DFT results

- Mo3N2 (Immm, No. 71): HSE06 calculated band-gap energy 0.00 eV
- rubidium tetratitanate (Rb2Ti4O9) (C2/m, No. 12): r2SCAN formation enthalpy -3.12 eV atom⁻¹
- Pt5Ge (C2/m, No. 12), interstitial Al atom: r2SCAN change in total magnetization of the cell upon insertion of one Al atom 0.00 Bohr magnetons
- dmitryivanovite (monocalcium aluminate), interstitial Ne atom: r2SCAN interstitial neon binding energy -0.83 eV, excess volume of the cell with one added Ne atom over the pristine cell 23.7 Å³, change in total magnetization of the cell upon insertion of one Ne atom 0.00 Bohr magnetons
- Sc2MgN(0001) surface (P63/mmc, No. 194): RPBE energy of hydrogen adsorption with the revised Perdew–Burke–Ernzerhof (RPBE) functional -1.29 eV
- Sc7Ga2Te2 (Imm2, No. 44): PBEsol weighted surface energy γ̄ (Wulff shape) 1.11 J/m², relative area of the most exposed facet family in the Wulff construction 30 %, flatness of the equilibrium crystal shape 1.014, particle elongation (Gibbs–Wulff construction) 1.3, degree of sphericity of the equilibrium crystal habit 0.95, E_f of a 5 nm nanoparticle -0.555 eV atom⁻¹
- HfNi6Si4 (R-3m, No. 166): r2SCAN density 8.26 g/cm3, energy above the convex hull of competing phases 98 meV atom⁻¹, cohesive energy 5.36 eV atom⁻¹, density of states at the Fermi level 0.70 per eV per atom
- Cs2HgPdBr6 (I4/mmm): r2SCAN+rVV10 density 5.26 g/cm3, energy above the convex hull of competing phases -12 meV atom⁻¹, cohesive energy 2.73 eV atom⁻¹
- Sr2Co2O5 (Cc, No. 9): r2SCAN magnetization M 0.00 μB/atom
- Bi2SeS2 (R-3m, No. 166): rev-vdW-DF2 calculated band-gap energy 0.63 eV
- monoclinic gallium oxide: r2SCAN+rVV10 electron effective mass 0.27 mₑ; vs expt.: electron mass = 0.28 m_e (β)
- Li2SnI6 (P-31c): r2SCAN+rVV10 magnetization M 0.00 μB/atom